DFT results

Crystal, Symmetry, Functional, Calculated band gap [eV], experiment
monoclinic tin(II) iodide (SnI2), C2/m, HSE, 2.2, band gap = 2.4 eV